- LaMnPdSb2 (P4/nmm): HSE06 (remark: doubtful: it includes the strain energy of another functional's geometry) ΔEf -0.81 eV per atom